First-principles data

NbMoAlC (niobium molybdenum aluminum carbide) (space group P63mc), Ti_Mo defect, 1 in 8; r2SCAN+rVV10; density of states within about 0.4 eV of the Fermi energy 0.405 states/eV per atom
Ti4AuSiN2 (space group P-6m2), neutral N_Si defect, 32-atom cell; SOGGA; density of states within about 0.4 eV of the Fermi energy 0.493 states/eV per atom
intermetallic Ir4CoRu4 (space group Imm2); vdW-DF2; density of states within about 0.4 eV of the Fermi energy 0.986 states/eV per atom
V2PtSi2 (vanadium platinum silicide) (space group P4/mbm), Mo_V defect, 1 in 12; HSEsol; density of states within about 0.4 eV of the Fermi energy 0.472 states/eV per atom